compound & theory & remark & log10 k$_{des}$(200 °C) in s⁻¹ & log10 k$_{des}$(300 °C) in s⁻¹ & log10 k$_{des}$(400 °C) in s⁻¹ \\
\hline
adsorbed AlH$_2$(N(CH$_3$)$_2$) on NiAl(100) with Al termination & detailed balance with unit sticking on r2SCAN+rVV10//rev-vdW-DF2 & the same calculation in rev-vdW-DF2 missed its lab check on binding energies & -17.2 & -10.9 & -6.6 \\